First-principles data

[r2SCAN] AuPtY2 (space group No. 225): interband ε2 (3 eV) = 6.4, interband ε2 (5 eV) = 9.2
[r2SCAN] As2NpY (space group No. 123): interband ε2 (0.5 eV) = 26, interband ε2 (0.75 eV) = 18, interband ε2 (1 eV) = 12, interband ε2 (1.25 eV) = 9.5, interband ε2 (1.5 eV) = 9.1, interband ε2 (2 eV) = 8.0
[r2SCAN] Ag2PtY3 (space group No. 164): interband ε2 (0.5 eV) = 99, interband ε2 (0.75 eV) = 48, interband ε2 (1 eV) = 30, interband ε2 (1.25 eV) = 16, interband ε2 (1.5 eV) = 8.3, interband ε2 (2 eV) = 6.0
[r2SCAN] SrMgAg2Sn2 (space group P-3m1): interband ε2 (3 eV) = 17, interband ε2 (5 eV) = 5.3